Calculated properties

We ran PET-MAD-S 1.6 (machine-learned potential) on BeHgGe2As4 (I-42m) and found that its average volume per atom is 22.5 Å^3/atom. When Zr4N (Pm-3m) is calculated with r²SCAN, the a-axis lattice constant is 4.563 Å, the ρ_calc is 6.621 g cm⁻³ and the average nearest-neighbor distance ⟨d_NN⟩ is 2.471 Å.